Calculated properties

[DFT-LDA] oxygen-doped wurtzite Al0.83Sc0.17N (6.25% of the anion sites) with 2.08% compensating cation vacancies, fully relaxed, single Al39Sc8N45O3 SQS: open-circuit LA velocity along c, vL^D = 9.43 km/s
[rev-vdW-DF2] C2H2 on the (111) surface of iridium precovered with 3.9 carbon atoms per nm², simulation cell of 1.03 nm² in the surface plane (remark: the search may have missed a lower arrangement of the layer): net adsorbate charge (Bader partitioning of the electron density) = -0.23 e, ΔΦ_ads = -0.46 eV, highest harmonic vibrational frequency of the adsorbate = 3054 cm⁻¹
[scalar-relativistic r2SCAN] isolated neutral Se–Nb diatomic system, energetically lowest electronic state obtained: energy of the second-lowest electron configuration found relative to the lowest at r = 1.3 Å = 0.33 eV, energy of the second-lowest electron configuration found relative to the lowest at r = 1.5 Å = 0.84 eV, energy of the second-lowest electron configuration found relative to the lowest at r = 1.6 Å = 0.72 eV, energy of the second-lowest electron configuration found relative to the lowest at r = 1.8 Å = 0.75 eV, energy of the second-lowest electron configuration found relative to the lowest at r = 2 Å = 0.93 eV
[HSE06 on r2SCAN geometries (VASP)] GaSb [F-43m], N_Sb at the (110) APB, q = 0 (remark: not checked against measurements): E_seg at the site nearest the fault plane, negative for binding = 0.323 eV, E_seg at the most stable site near the fault, negative for binding = -0.074 eV
[rev-vdW-DF2 with HSE06 band edges] Al7ScN8 [Cm], Fe on the Sc site, chemically ordered alloy, elemental reservoirs (Δμi = 0 for all species) (remark: not checked against measurements): defect formation enthalpy with the Fermi energy at midgap = 3.70 eV, q minimizing the formation energy E_f(q) at EF = Eg/2 above the VBM = 0.00 e
[PBEsol + Landauer transport] Co substituting for Si at the (011) twin boundary in C54 TiSi2, coverage of 0.88 solute atoms per nm², with c the longest axis and a the shortest (remark: the same calculation in r2SCAN missed its lab check on pure metals' clean boundaries; what a magnetic solute adds depends strongly on the functional; the functionals differ on the solute's moment; may not be converged): impurity-induced excess boundary resistance (resistance × area) = 0.344 fΩ m², area-specific resistance = 1.13 fΩ m², electron reflection coefficient R (mean) = 40.8 %, Landauer conductance per unit area = 0.3619 ×10¹⁵ S/m²
[HSE06 on r2SCAN geometries] amorphous In-Ga-Zn oxide (In:Ga:Zn = 1:1:4), O atom (bonded to 1 In and 3 Zn; 3.14 Å from the defect) at an O vacancy holding one H (charge +1; as H on metal; the missing O was bonded to 1 In and 3 Zn; nearest metals Zn at 1.9 Å, Zn at 1.9 Å, Zn at 1.9 Å, In at 2.4 Å and Zn at 3.4 Å) (remark: such values missed their lab check; a learned potential made the glass): ¹⁷O C_Q = 2.27 MHz
[HSE06 on r2SCAN geometries] amorphous GaZnO_x (Ga/Zn = 2/1), Zn atom (bonded to 4 O; 3.06 Å from the defect) (the higher in coupling of 2 such) at an O vacancy holding one H (charge -1; as H on metal; the missing O was bonded to 2 Ga and 1 Zn; nearest metals Ga at 1.4 Å, Zn at 1.5 Å, Ga at 2.1 Å, Zn at 3.1 Å and Ga at 3.3 Å) (remark: such values missed their lab check; a learned potential made the glass; metals trap two of the electrons, and in HSE06 such forms are almost never as stable as charge +1; the sign means little, as η is near 1): C_Q(⁶⁷Zn) = 26.0 MHz
[r2SCAN+rVV10] otherwise Cl-covered Si(001)-2×1, reaction H2S(g) → SH* + H* (dissociative adsorption) at the two atoms of one dimer (bare Si and bare Si), 2.36 nm² cell: d(S–Si) at the TS (bond formed) = 2.31 Å, d(H–Si) at the TS (bond formed) = 2.09 Å, R(S-H) in the transition-state geometry, bond broken = 1.52 Å, lower limit of the transition-state imaginary frequency = 539 cm⁻¹
[r2SCAN meta-GGA] interstitial H near the interface of Al2O3 on GaN(0001), 2.5 Å into the GaN from interface 1, the Ga face, (0001), of GaN against Al2O3, bonded to 1 N at charge +1, bonded to 2 Ga at charge -1 (remark: one site in one model; shallow levels aren't counted; its depth differs with its charge): stable charge state q for EF anywhere in the GaN band gap = 1 e
[PBEsol on HSE06 geometries] monoclinic HfO2 [P21/c], complex formed by Ti on the Hf site and an interstitial H atom, charge 0, spin 1/2, about C1 symmetry, nucleus: O with 1 Ti at 2.09 Å and 3 Hf at 2.12 to 2.22 Å, 2.09 Å from the atom with the most spin: a_iso(¹⁷O) = 2.30 MHz, axial component of the ¹⁷O hyperfine tensor, (A∥ − A_iso)/2 = -4.15 MHz, ¹⁷O quadrupole coupling constant = 0.71 MHz, spin density integrated over the atom's Voronoi cell = 0.031 electrons
[r2SCAN + Landauer transport] VSi2/F/VSi2 stack ((0001)-oriented C40 leads, 7 F atoms/nm²), bottom-to-top order, close-packed directions parallel (remark: this method missed its lab check on sharp joins of pure metals; an idealized interface; its magnetic state is unsure; a lower structure may exist): area-specific resistance = 7.53 fΩ m², electron reflection coefficient R (mean) = 74.9 %, Landauer conductance per unit area = 0.09953 ×10¹⁵ S/m²
[scalar-relativistic r2SCAN] an isolated pair of neutral Fe and Cd atoms, lowest electronic state found, spin-unrestricted: 2M_S at R = 0.3 Å = 0.00, 2M_S at R = 0.35 Å = 0.00, 2M_S at R = 0.4 Å = 0.00, 2M_S at R = 0.45 Å = 0.00, 2M_S at R = 0.6 Å = 0.00, 2M_S at R = 0.7 Å = 0.00
[RPBE on rescaled rev-vdW-DF2 geometries] Cu(100) with one Cu atom 3.6 Å below the surface replaced by I (remark: the same calculation in rev-vdW-DF2 missed its lab check on pure metals): ΔE for host + HI(g) → host with I replacing one Cu + ½ H2(g) + Cu(s) = 2.78 eV, segregation energy E_seg with respect to the same type of site at a depth of 5.4 Å (negative if this site is favoured) = 0.10 eV
[rev-vdW-DF2//r2SCAN+rVV10] clean Si(001)-2×1, reaction C2H2(g) → C2H2* (addition to dangling bonds; one C atom bonds to each site) at neighbouring atoms of two dimers in one row (bare Ge and bare Ge), 2.36 nm² cell (remark: not checked against measurements): reactant adsorption energy (negative if bound) = -0.48 eV
[harmonic transition-state theory on r2SCAN+rVV10//rev-vdW-DF2] elementary step CHC(ads) → CH(ads) + C(ads) on tetragonal MoSi2(112) with Si termination (remark: the same calculation in rev-vdW-DF2 missed its lab check on barriers; the surface itself rearranges; a much lower path may exist): log10 of the reverse rate constant in s⁻¹ at 300 °C, per site at unit coverages = -1.1
[ωB97M-V/SMD//B3LYP-D4] wet-etch step in which HF and H3O⁺ in water jointly break the Si-O bond of the SiO2 cluster model Si(OH)2F-OSi(OH)3, associative mechanism, 3 additional explicit waters, preformed etchant complex at 1 mol/L (remark: this method missed its lab check): Gibbs energy of activation at 25 °C taken as the largest increase from the reactants or any preceding minimum = 39.5 kJ mol⁻¹, log10 of the Eyring rate constant per bond (s⁻¹) at 25 °C and 1 M preassociated etchant = 5.9
[r2SCAN+rVV10] bare W(110) surface, reaction C6H9* + H2 → hexyne + H* at a full inhibitor layer of 3-hexyne (bound by hexyne → C6H9* + ½ H2; 3.4 per nm²), lateral cell area: 1.48 nm² (remark: this method missed its lab check on layers' densities and losses; a barrierless path may exist; a higher saddle may lie on the way; the saddle may be that of another motion): ETS − EIS, with the adsorbed state as initial state (IS) = 0.90 eV, transition-state energy relative to the separated reactants = 0.45 eV
[r2SCAN+rVV10] Cr(CO)6 on H-precovered Ru(0001) at one monolayer, H in fcc hollows, molecular adsorption, coverage 0.99 nm⁻²: E_def(surface) = 0.00 eV, energy cost of distorting the adsorbate from its free geometry to its adsorbed geometry = 0.01 eV, ΔE_int of the deformed adsorbate and slab = -0.46 eV, dispersion component of the adsorption energy from the nonlocal correlation functional = -0.40 eV
[rev-vdW-DF2] lone ruthenium atom on a free-standing one-layer 1H-TaS2 membrane with one missing S atom in the top face, at the energy maximum along the penetration reaction coordinate: out-of-plane position relative to the sheet center plane = 0.76 Å, QTAIM charge of Ru = 0.00 e, μ_Ru (Hirshfeld) = 0.64 Bohr magnetons, total magnetic moment = 1.07 Bohr magnetons, shortest Ru-S distance = 2.28 Å, shortest Ru-Ta distance = 2.57 Å
[r2SCAN+rVV10] β-Si3N4(0001) with 6.0 NH2 and 6.0 NH per nm², etch step (*N)2(*NH)Si(OH) + HF(g) → (*N)(*NH)SiF(OH) + *NH (HF breaking the Si-N back bond (to *N)), 1.50 nm² cell: ΔZPE‡ (relative to the adsorbed state) = 0.03 eV, ZPE correction to the transition-state energy relative to the separated reactants = 0.09 eV, ΔZPE_ads (before reaction) = 0.06 eV, zero-point energy correction to the reaction energy relative to the separated reactants = 0.10 eV
[ωB97X-D3(BJ)] gaseous IrCp(PMe3)⁺, doublet, cation of: (cyclopentadienyl)(trimethylphosphine)iridium: ZPE correction = 5.463 eV
[PBEsol + Boltzmann transport with a constant mean free path] Al3Ni2La [Cmcm], r2SCAN-relaxed structure, c < b < a (remark: the same calculation in r2SCAN missed its lab check; the mean Hall coefficient's sign depends on the scattering that is assumed): low-field ordinary Hall constant at 295 K for a field applied along the a direction (positive if hole-like) = 2.49 ×10⁻¹⁰ m³/C, ordinary RH at 295 K (H ∥ b, low-field limit, negative if electron-like) = 2.59 ×10⁻¹⁰ m³/C, low-field ordinary Hall coeff. (295 K, B ∥ c, n-type negative) = -6.58 ×10⁻¹⁰ m³/C, direction-averaged ordinary low-field Hall coefficient RH at 295 K (negative for electrons) = -0.502 ×10⁻¹⁰ m³/C
[transition-state theory on RPBE with r2SCAN+rVV10's prefactor] single Mo adatom at a close-packed step on Mo(110) with 50% Cu in the edge row, at every other site (remark: the same calculation in r2SCAN+rVV10 missed its lab check on barriers; the adatom is metastable, as it's lower once it enters or rearranges the surface; the added element's arrangement is assumed; the prefactor is assumed, and may be tenfold off): single-path rate of adatom descent at the step via atomic exchange at 25 °C = 18000 s⁻¹, single-path rate of adatom descent at the step via atomic exchange at 100 °C = 750000 s⁻¹, single-path rate of adatom descent at the step via atomic exchange at 250 °C = 5.2e+07 s⁻¹, single-path rate of adatom descent at the step via atomic exchange at 400 °C = 5.5e+08 s⁻¹